Simulation summary

| compound | symmetry | method | r2SCAN-calculated energy of nondissociative adsorption of H2O [eV] |
|---|---|---|---|
| Hf6C2N5(0001) | R-3m, rhombohedral | r2SCAN meta-GGA | -0.45 |
| TaW3Si8(100) | P4/mmm, tetragonal | r2SCAN meta-GGA | -0.92 |